{"formula": "hydroxylated anatase TiO2(001), with 4.7 terminal OH per nm²", "case": "surface Ti atom (bonded to 4 O, and to 2 F of the adsorbate; 1.7 Å below the adsorbate-free surface's top heavy atom) beside reacted NF3 (split into NO (with O from the slab, with no bond to the surface) and 3 × F (on Ti)), coverage 0.78 per nm²", "xc": "PBEsol ΔSCF on r2SCAN+rVV10 geometries", "remark": "its lab check passed, but had no case like this; the real surface's full reconstruction is left out; other products may be lower; less sure, as electrons probably drifted into a level that the hole pulls down; less sure for a transition metal in a compound", "core-level Ti 2p3/2 binding-energy shift (relative to the substrate's own line) [eV]": 0.44}
{"formula": "NH-terminated TiN(111) (1 ML of NH on the sites of the next N layer)", "case": "Ti atom (in C9H21O3Ti; bonded to 3 O, and to N of the surface) of the adsorbed product of the step N-H* + Ti(OiPr)4 → N-Ti(OiPr)3* + iPrOH, adsorbed at an areal density of 1.08/nm²", "xc": "PBEsol ΔSCF on r2SCAN+rVV10 geometries", "remark": "not checked against measurements; an idealized termination; the product may have lower forms; less sure for a transition metal in a compound", "core-level Ti 2p3/2 binding-energy shift (relative to Ti bonded to 4 O in gaseous Ti(OiPr)4, after adding the adsorbate-free surface's work function) [eV]": -3.50}
{"formula": "AlN(10-10) with coadsorbed NH2 and H, one on each first-layer Al and N atom, respectively", "case": "Ti atom (bonded to 4 Cl, and to 2 N of the surface) of intact adsorbed TiCl4, adsorbed at an areal density of 1.08/nm²", "xc": "PBEsol ΔSCF on r2SCAN+rVV10 geometries", "remark": "not checked against measurements; less sure, as electrons probably drifted into a level that the hole pulls down; less sure for a transition metal in a compound", "core-level Ti 2p3/2 binding-energy shift (relative to Ti bonded to 4 Cl in gaseous TiCl4) [eV]": -3.19}
{"formula": "clean C54-TiSi2(001)", "case": "surface Ti atom (bonded to 8 Si, and to N of the adsorbate; 0.1 Å above the adsorbate-free surface's top heavy atom) beside intact adsorbed MeNH2, adsorbed at an areal density of 0.64/nm²", "xc": "r2SCAN ΔSCF on r2SCAN+rVV10 geometries", "remark": "its lab check passed, but had no case like this; the thin slab distorts; the surface is metastable, as it has a lower form", "core-level Ti 2p3/2 binding-energy shift (relative to the substrate's own line) [eV]": 0.67, "initial-state part of the Ti 2p3/2 shift (relative to the substrate's own line) [eV]": 1.00, "final-state (screening) part of the Ti 2p3/2 shift (relative to the substrate's own line) [eV]": -0.33}
{"formula": "clean NiSi(010) (Pnma setting, b the shortest axis)", "case": "Ti atom (bonded to 4 O, and to 2 Ni of the surface) of intact adsorbed Ti(OMe)4, adsorbed at an areal density of 0.89/nm²", "xc": "RPBE ΔSCF on r2SCAN+rVV10 geometries", "remark": "not checked against measurements; the thin slab distorts; the surface is metastable, as it has a lower form; partly dissociated, with a bond stretched by over 18%; less sure for a transition metal in a compound", "core-level Ti 2p3/2 binding-energy shift (relative to Ti bonded to 4 O in gaseous Ti(OMe)4, after adding the adsorbate-free surface's work function) [eV]": -2.44}
{"formula": "monoclinic HfO2 (-111) surface after fluorination (18.3 × 10¹⁴ F atoms/cm²)", "case": "Ti atom (bonded to 4 Cl, and to 2 F of the surface) of intact adsorbed TiCl4, adsorbed at an areal density of 0.76/nm²", "xc": "HSE06 ΔSCF on r2SCAN+rVV10 geometries", "remark": "not checked against measurements; the surface is metastable, as it has a lower form; partly dissociated, with a bond stretched by over 18%; a bond of the surface opens; less sure for a transition metal in a compound", "core-level Ti 2p3/2 binding-energy shift (relative to Ti bonded to 4 Cl in gaseous TiCl4) [eV]": -0.06}
{"formula": "clean (111) surface of rhodium", "case": "Ti atom (bonded to 4 I, and to 4 Rh of the surface) of intact adsorbed TiI4, adsorbed at an areal density of 1.01/nm²", "xc": "RPBE ΔSCF on r2SCAN+rVV10 geometries", "remark": "not checked against measurements; partly dissociated, with a bond stretched by over 18%; at best metastable, as a reacted form is lower; less sure for a transition metal in a compound", "core-level Ti 2p3/2 binding-energy shift (relative to Ti bonded to 4 I in gaseous titanium tetraiodide, after adding the adsorbate-free surface's work function) [eV]": -3.38}